| Compound | Method | Remark | std. dev. over void-side sites of the effective correlation energy U [eV] |
|---|---|---|---|
| amorphous In-Ga-O (In:Ga = 1:5) containing one interstitial O2 molecule | HSE06 | a learned potential made the glass; not checked against measurements, and a related check on crystals missed | 0.37 |